We ran r²SCAN, for the best-conducting or the mean polarisation on Li2PdSi (space group F-43m, no. 216) and found that its lowest plasmon energy for the most conductive or the average polarisation is 3.06 eV.
We ran r²SCAN, for the best-conducting or the mean polarisation on ScAu2Al (space group Fm-3m, no. 225) (remark: above a zero of ε1 at 2.76 eV that is too damped to count) and found that its lowest plasmon energy for the most conductive or the average polarisation is 12.67 eV.
When PtAlSi (space group F-43m, no. 216) is calculated with r²SCAN, for the best-conducting or the mean polarisation, the lowest plasmon energy for the most conductive or the average polarisation is 2.33 eV.
When LuHg3 (space group P63/mmc, no. 194) is calculated with r²SCAN+rVV10, for the best-conducting or the mean polarisation, the lowest plasmon energy for the most conductive or the average polarisation is 11.53 eV.